DFT results

formula & method & remark & result \\
\hline
1L-WSSe (S side down)/Pt3Sn(111) & r²SCAN+rVV10 & - & unrelaxed W_sep 0.805 J m-2; interlayer distance 2.646 Å; work function Φ of the contact 5.233 eV; vacuum level shift on adding the 2D layer -1.048 eV \\
Pt(111)/MgCO3(10−14) (calcite structure) interface & r²SCAN+rVV10 & this method failed a lab check: a work of adhesion's change between two substrates & work of interfacial separation per unit area 0.55 J m-2; work of adhesion (limited to the metal's work of cohesion) 0.55 J m-2; Young–Dupré contact angle 138 deg \\
NiAl(110)/LaScO3(001) (orthorhombic perovskite structure) interface & r²SCAN+rVV10 with HSE06 band edges & - & Ec − EF at the interface 2.14 eV \\
Ti3AlN(100)/Li(110) & r²SCAN+rVV10 & - & interface separation energy 1.78 J m-2; shortest nearest-neighbour distance across the interface 2.91 Å; work function difference (film minus the substrate) 0.82 eV \\